r2SCAN run on Y3Au2In (space group P4/mmm), +2% isotropic strain within the (100) plane finished: unit-cell edge length c = 11.38 Å, mass density = 8.686 g/cm³, average distance from each atom to its closest neighbor = 3.137 Å, minimum first-shell distance around Au = 3.092 Å, longest center-to-vertex distance in the Au coordination polyhedron = 3.154 Å, out-of-plane strain normal to (100) = -2.170 %
HSE06 run on In4NAs2Bi (space group P3m1) finished: theoretical E_gap = 0.0 eV
LDA run on MgAgInTe3 (space group Cm) finished: theoretical lowest direct bandgap = 0.238 eV
B1WC run on Au2InGaO4 (space group Pnnm) (remark: doubtful) finished: theoretical E_gap = 1.0 eV
HSE06 run on KRb3Sr4Bi4 (space group I4mm) finished: theoretical lowest direct bandgap = 1.223 eV
PBEsol run on MgHg2SSe2 (space group Immm), at the lattice parameters of MgCd2SSe2 finished: DOS within ~0.2 eV of E_F = 0.317 states/eV per atom
HSE06 run on Sc3GaO (space group Pmmm) finished: DOS within ~0.2 eV of E_F = 0.385 states/eV per atom
r2SCAN run on SrMo2Si2C (space group P4/mmm) finished: formation energy from the elements = -0.3 eV per atom
PET-OMat-S (machine-learned potential) run on SnSiO3 (space group R-3) finished: stiffness matrix element C44 = 9.84 GPa, VRH Poisson's ratio = 0.206, polycrystalline longitudinal sound velocity = 4.341 km s⁻¹, speed of sound (shear waves, polycrystal) = 2.643 km s⁻¹, Debye temperature Θ_D from the average sound velocity = 360.6 K
PBEsol run on Ta3TiRh2 (space group P4mm) finished: DOS within ~0.2 eV of E_F = 0.838 states/eV per atom
LDA run on SrMg7O8 (space group P3m1) finished: theoretical E_gap = 2.8 eV
TASK run on K2TlInCl8 (space group I-4) (remark: doubtful) finished: hole effective mass (harmonic mean over directions) = 3.391 m0
optB88-vdW run on CaAl2C2 (space group P-3m1) finished: theoretical lowest direct bandgap = 1.903 eV
r2SCAN run on CoPdCu2N (space group P4/mmm), -3% biaxial strain in the (001) plane (remark: doubtful) finished: DOS within ~0.2 eV of E_F = 0.351 states/eV per atom
r2SCAN run on CsBaSb (space group P4/nmm) (remark: without LO-TO splitting) finished: ω_max(Γ) = 108 cm^-1
r²SCAN+D3(BJ)-ATM run on NaBC (space group P63/mmc) (remark: without LO-TO splitting) finished: ω_max(Γ) = 1081 cm^-1